DFT results

According to DFT (r2SCAN), Ca2CuIrO6 (P-1) has a Néel temperature T$_N$ of 88 K, a MFA critical temperature T$_c$ of 136 K, a magnon bandwidth W of 96 meV and a lowest spin-wave speed c$_{min}$ of 7.8 km/s.